Calculated properties

| Crystal | Symmetry | Theory | Formation energy referenced to the C2/m phases of BiSbTe3 and BiInTe3 [meV/atom] |
|---|---|---|---|
| Bi2InSbTe6 | Cm | PBE+D3(BJ) | 0.352 |